SrMgCu2Ga2 in P-3m1, No. 164, (11-20) surface plane, 8.5 Å thick film by PBEsol -> density of states N(E) averaged over approximately EF ± 0.2 eV 0.406 states/eV per atom
AgAl5 in P-3m1, No. 164 by mBEEF -> density of states N(E) averaged over approximately EF ± 0.2 eV 0.374 states/eV per atom
ScPdAuAg in I-4m2, No. 119, (100) surface plane, 4.0 Å thick film by r2SCAN (remark: doubtful) -> density of states N(E) averaged over approximately EF ± 0.2 eV 0.441 states/eV per atom
RhNiCuGa in F-43m, (110) surface, 10.2 Å film by optB88-vdW -> density of states N(E) averaged over approximately EF ± 0.2 eV 0.630 states/eV per atom
Ta2NbGe2 in P4/mbm, (100) surface, 3.4 Å film by vdW-DF2 -> density of states N(E) averaged over approximately EF ± 0.2 eV 1.247 states/eV per atom
ZrAu2Al2 in P4/nmm, No. 129, (100) surface plane, 6.1 Å thick film by HISS -> density of states N(E) averaged over approximately EF ± 0.2 eV 0.461 states/eV per atom
Pt2Au in I4/mmm, No. 139, (110) surface plane, 9.9 Å thick film by PBEsol -> density of states N(E) averaged over approximately EF ± 0.2 eV 1.373 states/eV per atom
MgSc3Ru2 in P4/mmm, No. 123, (110) surface plane, 4.5 Å thick film by vdW-DF2 (remark: doubtful) -> density of states N(E) averaged over approximately EF ± 0.2 eV 0.695 states/eV per atom
LaTi2Ga4, (100) thin film, approximately 14 Å thick, indexed in the ordered unit cell, with In on the outermost Ga sites by r2SCAN -> density of states N(E) averaged over approximately EF ± 0.2 eV 1.015 states/eV per atom
ScTi5Co6 in Immm, No. 71, (001) surface plane, 18.9 Å thick film by r2SCAN+rVV10 (remark: doubtful) -> density of states N(E) averaged over approximately EF ± 0.2 eV 0.541 states/eV per atom, spin polarisation near the Fermi level 32.89 %, maximum local spin moment 1.394 μ_B
USn3 in Pm-3m, No. 221, (111) surface plane, 7.9 Å thick film by HSE06 (remark: not the ground state; doubtful) -> density of states N(E) averaged over approximately EF ± 0.2 eV 0.476 states/eV per atom
IrPtSn4 in P4/mmm, No. 123, (101) surface plane, 3.7 Å thick film by HSE06 (remark: doubtful) -> density of states N(E) averaged over approximately EF ± 0.2 eV 0.483 states/eV per atom
L21 TiNi2Ga by PBEsol -> density of states N(E) averaged over approximately EF ± 0.2 eV 0.830 states/eV per atom, mean magnitude of the group velocity on the Fermi surface 2.759 10⁵ m/s
MgInSnBi, (110) thin film, approximately 7 Å thick, indexed in the unit cell of the ordered structure by optB86b-vdW -> density of states N(E) averaged over approximately EF ± 0.2 eV 0.561 states/eV per atom
Sc2Pd2Ag in P4/mbm, No. 127, (100) surface plane, 7.3 Å thick film by r2SCAN (remark: doubtful) -> density of states N(E) averaged over approximately EF ± 0.2 eV 0.904 states/eV per atom
TmAgSe2 in P212121, No. 19, (001) surface plane, 6.8 Å thick film by PBEsol -> density of states N(E) averaged over approximately EF ± 0.2 eV 1.984 states/eV per atom, spin polarisation near the Fermi level -79.75 %, maximum local spin moment 1.555 μ_B
Pd8GaTe2 in P-1, No. 2, (001) surface plane, 12.7 Å thick film by r2SCAN+SOC -> density of states N(E) averaged over approximately EF ± 0.2 eV 0.436 states/eV per atom
NiAl5 in P4/mmm, No. 123, (110) surface plane, 3.9 Å thick film by PBEsol (remark: doubtful) -> density of states N(E) averaged over approximately EF ± 0.2 eV 0.423 states/eV per atom
Sc5IrNi4 in P4/mmm, No. 123 by vdW-DF3-opt2 -> density of states N(E) averaged over approximately EF ± 0.2 eV 0.614 states/eV per atom
TaAu2Cu in P4mm, (110) surface, 8.1 Å film by MS-PBEl -> density of states N(E) averaged over approximately EF ± 0.2 eV 0.700 states/eV per atom
HfMoSn3Se10 in Cm, No. 8, free-standing 2D crystal, 2L by r2SCAN+rVV10+SOC -> density of states N(E) averaged over approximately EF ± 0.2 eV 0.270 states/eV per atom
MgYNiCu in F-43m, No. 216, (110) surface plane, 11.4 Å thick film by PBEsol -> density of states N(E) averaged over approximately EF ± 0.2 eV 0.709 states/eV per atom
TaMo2CN2 in P-6m2, (11-20) surface, 7.2 Å film by r2SCAN+SOC -> density of states N(E) averaged over approximately EF ± 0.2 eV 0.471 states/eV per atom
LaY4Al2 in R-3m, No. 166, (10-11) surface plane, 13.5 Å thick film by PBEsol -> density of states N(E) averaged over approximately EF ± 0.2 eV 1.477 states/eV per atom
Ca4AuZn in P4/mmm, No. 123, (110) surface plane, 10.3 Å thick film by PBEsol (remark: doubtful) -> density of states N(E) averaged over approximately EF ± 0.2 eV 0.992 states/eV per atom
PdAg5 in Cmmm, No. 65, (100) surface plane, 6.1 Å thick film by vdW-DF2 -> density of states N(E) averaged over approximately EF ± 0.2 eV 0.311 states/eV per atom
MnFe3Co in Imm2, No. 44, (110) surface plane, 7.9 Å thick film by PBEsol (remark: doubtful) -> density of states N(E) averaged over approximately EF ± 0.2 eV 1.368 states/eV per atom, spin polarisation near the Fermi level -3.22 %, maximum local spin moment 2.079 μ_B
La6CN2 in P-1 by HSE06 -> density of states N(E) averaged over approximately EF ± 0.2 eV 0.698 states/eV per atom
SrRuGe3 in I4mm, No. 107 by HSE06 -> density of states N(E) averaged over approximately EF ± 0.2 eV 0.468 states/eV per atom
Pt4Ni3Sn in I4/mmm, No. 139, (100) surface plane, 7.8 Å thick film by PBEsol -> density of states N(E) averaged over approximately EF ± 0.2 eV 1.327 states/eV per atom, spin polarisation near the Fermi level -38.89 %, maximum local spin moment 0.604 μ_B
Y3Cu2Zn4 in C2/m, (001) surface, 22.7 Å film by HSE06 -> density of states N(E) averaged over approximately EF ± 0.2 eV 0.627 states/eV per atom
ErCo2Si2 in I4/mmm, No. 139 by r2SCAN -> density of states N(E) averaged over approximately EF ± 0.2 eV 1.391 states/eV per atom, spin polarisation near the Fermi level -73.75 %, maximum local spin moment 2.668 μ_B